First-principles data

## alpha-germanium telluride, substitutional Ir impurity at the Ge site, under the most favourable growth conditions for the dopant, Δμ_Ir = -1.45 eV and Δμ_Ge = -0.08 eV relative to the elemental phases
r2SCAN+rVV10 with HSE06 band edges results
remark: a lower state may be missing; not checked against measurements
formation energy in the 0 charge state with the Fermi level at the valence band maximum: 2.57 eV
formation energy in the -1 charge state with the Fermi level at the valence band maximum: 2.79 eV

## PF2/Rh(111)
RPBE//rev-vdW-DF2 results
remark: the same calculation in rev-vdW-DF2 missed its lab check
E_f [HF(g)/PH3(g)/H2(g) reference]: -2.06 eV

## O interstitial in 1:2:1 (In:Ga:Zn) amorphous In-Ga-Zn oxide, at a site where it rests at charge 0 as a peroxide ion, with O bonded to Ga at 1.91 Å, Ga at 2.11 Å, and O bonded to Ga at 1.95 Å, Zn at 2.03 Å, Fermi level at the conduction band minimum, against ½O2
DD-PBE0 results
remark: a learned potential made the glass; not checked against measurements, and a related check on crystals missed; one site in one model; includes a lasting rearrangement of the glass
charged-state formation energy (q = -2): -1.99 eV

## the L12 Al3Sc(111) / 3.5 N atoms per nm² / L12 Al3Sc(111) junction, listed from the bottom up, close-packed rows parallel, the two leads twinned
r²SCAN results
remark: this method missed its lab check; an idealized interface
W_sep (weakest cleavage plane): 2.43 J/m²

## gaseous FeCl(CO), name: carbonylchloroiron
ωB97M-V//ωB97X-D3(BJ) results
remark: spin-contaminated
energy change of the anion on relaxation from the neutral geometry: -0.19 eV

## ferroelectric orthorhombic zirconia, substitutional N impurity at the O site, 4a site, nearest neighbours 3 Zr + 1 O, d_avg = 2.23 Å
HSE results
remark: the host's gap may be too narrow; not checked against measurements
(+4/+3) thermodynamic transition level above the valence band edge: 1.12 eV
(+4/+3) thermodynamic transition level below the conduction band edge: 4.41 eV

## ferroelectric orthorhombic hafnium oxide, complex formed by an O vacancy defect and a substitutional N impurity at the O site, q = 0, S = 1/2, 3-fold and 4-fold coordinated O sites with mean Hf–O distances of 2.10 and 2.18 Å, approximate C1 symmetry
HSE results
remark: the electron may be partly the host's own
combined contribution of all hafnium atoms to the net spin magnetisation: 0.63 electrons
combined contribution of all nitrogen atoms to the net spin magnetisation: 0.06 electrons
combined contribution of all oxygen atoms to the net spin magnetisation: 0.31 electrons

## the reaction cyclo[CH(SiI2)CHCHCHCH]* → (Cp)* + SiI2* on Si-terminated hexagonal MoSi2(10-11)
harmonic transition-state theory on optB88-vdW//rev-vdW-DF2 results
remark: the same calculation in rev-vdW-DF2 missed its lab check on barriers; the surface itself rearranges
lg(k_fwd/s⁻¹) at 200 °C: 5.4
lg(k_fwd/s⁻¹) at 300 °C: 6.9
lg(k_fwd/s⁻¹) at 400 °C: 8.0
common logarithm of the rate constant of the back reaction in s⁻¹ per site, at 300 °C and unit coverages: 5.0